According to SCAN, a tungsten dopant on a tantalum site in trigonal TaNbMoP3 in P3m1 (substitution level 1/4) has a density of states within about 0.4 eV of the Fermi level of 0.360 states/eV per atom. According to r2SCAN, a neutral lanthanum antisite on the zirconium site in tetragonal LaZr2Ir2 in I4/mmm (25-site supercell) has a density of states within about 0.4 eV of the Fermi level of 0.736 states/eV per atom. At the r2SCAN level, Bi substituting for As in Sc4Sb2AsTe in P2/m (1 in 4) shows a density of states within about 0.4 eV of the Fermi level of 0.342 states/eV per atom. According to LDA, a neutral As interstitial in InGa3N2As2 in Pm (32-atom cell) has a density of states within about 0.4 eV of the Fermi level of 0.164 states/eV per atom. At the HSE06 level, a neutral phosphorus antisite on the selenium site (site 2 of 2) in triclinic Y6GeP2Se3 in P-1 (36-site supercell) shows a density of states within about 0.4 eV of the Fermi level of 0.227 states/eV per atom. According to HSE06, triclinic Mg10Zn2Sc in P1 (closely spaced impurity pair) has a density of states within about 0.4 eV of the Fermi level of 0.331 states/eV per atom. According to optB88-vdW, a barium dopant on a potassium site (12-fold site) in rhombohedral K8Na3Tl13 in R-3m (substitution level 1/8) has a density of states within about 0.4 eV of the Fermi level of 0.344 states/eV per atom. At the r2SCAN level, a vanadium dopant on a molybdenum site in hexagonal Mo2Ga2C in P6_3/mmc (6.25% V doping) shows a density of states within about 0.4 eV of the Fermi level of 0.423 states/eV per atom.